DFT results

r2SCAN predicts that LiBi<sub>3</sub>O<sub>4</sub>Br<sub>2</sub> (Amm2) has a bulk over shear modulus of 1.91, a longitudinal sound speed of 3.30 km/s, a transverse sound speed of 1.84 km/s, a mean sound speed of 2.04 km/s, a Debye temperature of 227 K and a minimum lattice thermal conductivity of 0.54 W/(m K).
r2SCAN gives PdPt<sub>6</sub>Cu (Fm-3m) (remark: metallic, and in good metals electrons carry most of the heat) a bulk over shear modulus of 3.27, a longitudinal sound speed of 4.33 km/s, a transverse sound speed of 2.02 km/s, a mean sound speed of 2.27 km/s, a Debye temperature of 275 K and a minimum lattice thermal conductivity of 0.77 W/(m K).
r2SCAN gives Sr<sub>4</sub>Cu<sub>2</sub>O<sub>7</sub> (P2<sub>1</sub>/c) a bulk over shear modulus of 1.75, a longitudinal sound speed of 5.86 km/s, a transverse sound speed of 3.34 km/s, a mean sound speed of 3.71 km/s, a Debye temperature of 460 K and a minimum lattice thermal conductivity of 1.2 W/(m K).
r2SCAN gives Sr<sub>2</sub>PdAg<sub>3</sub>Ga<sub>4</sub> (P-4m2) (remark: metallic, and in good metals electrons carry most of the heat) a bulk over shear modulus of 3.47, a longitudinal sound speed of 3.61 km/s, a transverse sound speed of 1.65 km/s, a mean sound speed of 1.86 km/s, a Debye temperature of 199 K and a minimum lattice thermal conductivity of 0.50 W/(m K).